DFT results

formula & space group & functional & atomic volume [Å³/atom] \\
\hline
CuCoS$_2$ & R$\bar{3}$m & r2SCAN+rVV10 & 15.9 \\
Hf$_3$ZrP$_3$O & Imma & MACE-MPA-0 (machine-learned potential) & 16.5 \\